Calculated properties

Formula & Symmetry & Case & Method & Remark & Result \\
\hline
gas-phase reaction SiF3(O2CH) → SiHF3 + CO2 & - & - & r²SCAN-D4//PBE0-D3(BJ) & not checked against measurements & ΔH‡_298K for a single step 210.5 kJ mol⁻¹ \\
SiH$_3$SiHSiH$_3$ on the mixed cobalt/silicon-terminated CoSi$_2$ (110) surface & - & - & rev-vdW-DF2 & this method missed its lab check; an adsorbate has partly split; some starts fell apart, so it may be short-lived & formation energy relative to SiH$_4$(g) and H$_2$(g) -2.22 eV \\
amorphous HfO$_2$ surface at a coverage of 6.7 OH per nm² & - & surface O atom (bonded to 2 H and Hf; donating an H bond to Cl, donating an H bond to O; 1.2 Å below the adsorbate-free surface's top heavy atom) beside intact adsorbed BCl3, adsorption density 0.84 nm⁻² & HSE06 ΔSCF on r²SCAN+rVV10 geometries & its lab check passed, but had no case like this; one small patch, and a learned potential made the glass; a bond of the surface opens & O 1s core-electron binding energy (CEBE) from the adsorbate-free substrate's vacuum level on a scale anchored to one measured line 537.61 eV; O 1s binding energy shift relative to the substrate peak 3.26 eV \\
gaseous AuCl3 & - & name: gold trichloride & ωB97M-V//ωB97X-D3(BJ) & not checked against measurements & vertical ionization energy 11.02 eV; adiabatic ionization energy (AIE) including structural rearrangement of the cation 9.90 eV; EA_v 4.22 eV; adiabatic electron affinity (AEA) 4.61 eV; vertical detachment energy of the anion 4.92 eV \\
gaseous TiCl3(NHtBu)⁻ & - & doublet, anion of: (tert-butylamido)trichlorotitanium & ωB97X-D3(BJ) & - & distance between the central Ti atom and a coordinating Cl atom 2.324 Å; distance between Ti and N 1.906 Å; narrowest Cl–Ti–Cl angle 109 °; maximum Cl-Ti-Cl angle 115 °; smallest angle subtended at titanium by its chlorine and nitrogen neighbours 104 °; max. bond angle Cl-Ti-N 111 ° \\
bare Ru(0001) surface & - & reaction SiMe3(NEt2) → C7H18NSi* + H* (by C-H scission; SiMe3(NEt2) = (diethylamino)trimethylsilane), 1.01 nm² supercell & RPBE//r²SCAN+rVV10 & not checked against measurements & energy change from isolated reactants to adsorbed products, surface annealed 0.89 eV \\
diamond cubic Si & Fd-3m & Gd on Si's site, charge +1, Gd relaxed off the site & DFT-HSE06 & from a small supercell, whose images affect the defect strongly & on-site spring constant k$_{min}$ of gadolinium in the most compliant direction 4.4 eV/Å²; on-site IFC of Gd (intermediate axis) 7.8 eV/Å²; on-site force constant of Gd along the stiffest direction 14.4 eV/Å² \\
first transition state in the aqueous cleavage of the Si-Si bond of Si(OH)-Si under the dimer of a nine-atom cage cut from Si(100) and capped with H (a cluster model of silicon) by water & - & 3 further explicit waters, in pure water, direct path with no adduct; at this point: Si-O forms, Si-Si breaks and H transfer & B3LYP-D4/C-PCM & - & Si–Si_LG distance (LG: leaving group) 3.223 Å; magnitude of the imaginary vibrational frequency 81 1/cm; Si-O distance (forming bond) 1.733 Å; angle between the forming bond and the leaving-group bond 175 ° \\
a-SiO$_2$ with a surface OH coverage of 4.1 per nm² & - & reaction Ru(tmm)(CO)3 → Ru(tmm)(CO)2* + CO (Ru(tmm)(CO)3 = tricarbonyl(trimethylenemethane)ruthenium) at a full inhibitor layer of 1,2,4-triazole (bound by triazole + OH* → C2H2N3* + H2O; 3.4 per nm²), less one molecule per cell,, 1.45 nm² supercell, gas pressure 10 Pa & transition-state theory on rev-vdW-DF2//r²SCAN+rVV10 & not checked against measurements; one patch of a glass that a learned potential made; the slab has a lower form; with estimated vibrations & base-10 logarithm of the unimolecular rate constant from the adsorbed state in s⁻¹ at 250 °C -6.9 \\
interstitial H in amorphous In-Ga-Zn oxide (In:Ga:Zn = 1:2:1) & - & 171-atom sample no. 7 & HISS + transition-state theory with r²SCAN prefactors & a learned potential made the glass; the activation energy is too high, to judge by measurements & log10 diffusion coefficient (cm²/s) of the defect with charge +1 at T = 100 °C -16.8; log10 diffusion coefficient (cm²/s) of the defect with charge +1 at T = 200 °C -13.5; log10 diffusion coefficient (cm²/s) of the defect with charge +1 at T = 300 °C -11.4; log10 diffusion coefficient (cm²/s) of the defect with charge +1 at T = 400 °C -10.0 \\
dissociation of an isolated OsOCl$_3$ molecule into OsOCl$_2$ and Cl⁻ upon capture of a free electron & - & - & CCSD(T)//ωB97X-D3(BJ) & not checked against measurements; some of this molecule's thresholds have a large triples correction & 0 K thermochemical threshold energy -1.12 eV \\
a-Al$_2$O$_3$ with a surface OH coverage of 7.2 per nm² & - & reaction O-[C2H6ClSi]* + MoCl5 → O-MoCl4* + [C2H6ClSi]Cl at a full inhibitor layer of dichlorodimethylsilane (bound by SiMe2Cl2 + H* → SiC2H6Cl* + HCl; 3.6 per nm²), less one molecule per cell,, 1.11 nm² supercell, gas pressure 10 Pa & transition-state theory on rev-vdW-DF2//r²SCAN+rVV10 & not checked against measurements; an unconfirmed saddle; one patch of a glass that a learned potential made; the slab has a lower form; with estimated vibrations & base-10 logarithm of the unimolecular rate constant from the adsorbed state in s⁻¹ at 400 °C 0.2 \\
amorphous Si$_2$N$_2$O substrate exposing 1.7 NH$_2$, 3.4 OH and 3.4 NH sites per square nanometer & - & reaction N-H* + Hf(NEtMe)4 → N-Hf(NEtMe)3* + HNEtMe (Hf(NEtMe)4 = tetrakis(ethylmethylamido)hafnium), 1.18 nm² supercell, gas pressure 10 Pa & transition-state theory on optB88-vdW//r²SCAN+rVV10 & r2SCAN+rVV10 missed its lab check on sticking probabilities; crowded by its periodic images; its edge-sharing tetrahedra may be unusually reactive; one patch of a glass that a learned potential made; the slab has a lower form; with estimated vibrations & base-10 logarithm of the unimolecular rate constant from the adsorbed state in s⁻¹ at 250 °C 5.0 \\
gaseous Hf(NHMe)(OMe)2 & - & name: dimethoxo(methylamido)hafnium & ωB97M-V//ωB97X-D3(BJ) & not checked against measurements & adiabatic ionization energy 5.74 eV \\
entrance-channel complex of the gas-phase ReCl$_5$ + Si$_2$H$_6$ → ReHCl$_4$ + SiH$_3$SiH$_2$Cl exchange reaction & - & triplet multiplicity & ωB97M-V//ωB97X-D3(BJ) (ωB97X-V for some structures) & not checked against measurements; strong spin-orbit coupling is left out & relative enthalpy at 298 K (vs. separated reactants) -9.1 kJ mol⁻¹ \\
reaction SnF(g) + e⁻ → Sn⁺(g) + F⁻(g) + e⁻ & - & - & CCSD(T)//ωB97X-D3(BJ) & not checked against measurements & 0 K thermochemical threshold energy 8.69 eV \\
amorphous In-Ga-Zn oxide (In:Ga:Zn = 2:1:1) & - & O atom (bonded to 1 In and 2 Ga at 1.86 to 2.05 Å), defect-free, quenched sample 7 & LAK on r²SCAN geometries & such values missed their lab check; a learned potential made the glass & ¹⁷O quadrupolar coupling constant C_Q 6.07 MHz \\
cluster of 6 Co atoms on Cu(111) & - & lowest-energy structure found, unreacted with the surface & r²SCAN+rVV10 & this method missed its lab check; the reference is hcp Co, though this method puts fcc lower & ΔE per atom relative to bulk metal 1.15 eV \\
gaseous GaOF & - & name: fluorooxogallium & ωB97M-V without VV10//ωB97X-D3(BJ) & not checked against measurements & mean static electronic polarizability ⟨α⟩ 4.52 Å³ \\
non-crystalline InGaZnO$_4$ & - & O atom (bonded to 1 In, 1 Ga and 1 Zn; 3.91 Å from the defect) at an O vacancy holding one H (charge -1; as H on metal; the missing O was bonded to 2 In and 1 Ga; nearest metals In at 1.9 Å, In at 2.5 Å, Ga at 3.1 Å, Ga at 3.7 Å and Ga at 3.8 Å) & DFT-r2SCAN & such values missed their lab check; a learned potential made the glass; it may ionize in a larger cell; metals trap two of the electrons, and in HSE06 such forms are almost never as stable as charge +1 & ¹⁷O quadrupolar coupling constant C_Q 4.27 MHz; EFG tensor asymmetry 0.48 \\
Cl substituting for Rh at the Σ3 (112)[1$\bar{1}$0] symmetric tilt grain boundary in RhAl with the CsCl structure & - & most stable site, solute coverage of 1 atom per 0.87 nm² & DFT-r2SCAN & - & distance from the Cl solute to the nearest Rh atom 2.30 Å; distance from the Cl solute to the nearest Al atom 2.38 Å; net atomic charge of the Cl solute (Bader) -0.97 e; atomic volume of the Cl solute (Voronoi) 14.9 Å³ \\
Cu2O(100) with 5.6 bridging OH per nm² (a model of copper's native oxide), carrying the product of Mo(CO)6 → Mo(CO)5* + CO & - & reaction Mo(CO)5* + H2 → Mo(CO)5(H2) (which leaves the surface), 1.43 nm² supercell & r²SCAN+rVV10 & - & final-state (FS) bond length of the new Mo–H bond 1.97 Å \\
self-localized holes in the peroxide configuration (q = +2) in an amorphous In-Zn-O network with 1 In to every 3 Zn & - & within a few Å of an O site at E$_V$, original bond distances 1.91/2.06/2.08 Å (Zn–O) and 2.15 Å (In–O) & HSE06 (relaxed in HSE06) & a learned potential made the glass; not checked against measurements, and a related check on crystals missed; one site in one model & effective electron–electron correlation energy U -0.46 eV \\
non-crystalline In–Ga–Zn oxide with [In]:[Ga]:[Zn] = 1:1:4 & - & O atom (bonded to 1 In, 1 Ga and 1 Zn; to 2 Ga and 1 Zn without the defect; 2.05 Å from the defect) at an O vacancy holding one H (charge +1; as H on metal; the missing O was bonded to 1 In, 1 Ga and 1 Zn; nearest metals In at 1.8 Å, Zn at 2.5 Å, Ga at 2.6 Å, In at 3.2 Å and Zn at 3.4 Å) & DFT-r2SCAN & not checked against measurements; a learned potential made the glass; without the cell's charged background, about 0.2 eV higher per unit of positive charge; with the core hole its sign may differ & initial-state ΔBE(O 1s) vs. the O mean in the defect-free film -0.28 eV; O 1s BE shift (initial state only, same atom, defective minus pristine) -0.13 eV \\